Within harmonic transition-state theory on RPBE//rev-vdW-DF2, MoCl₅* → MoCl₄* + Cl* on Mo(110) with 5.3 × 10¹⁴ Cl atoms/cm² present beforehand (cell cross-section 1.12 nm^2) (remark: the layer rearranges into a higher form than its reference, and a lower one may exist; it may split as it lands; the barrier may be too low, as DFT didn't follow the whole path) is found to have a log₁₀ of the forward rate constant k_f (s⁻¹) at 200 °C of 8.5, a log₁₀ of the forward rate constant k_f (s⁻¹) at 300 °C of 9.2, a log₁₀ of the forward rate constant k_f (s⁻¹) at 400 °C of 9.6 and a log10(k_rev/s⁻¹) at 300 °C, per site at unit coverages of 0.6.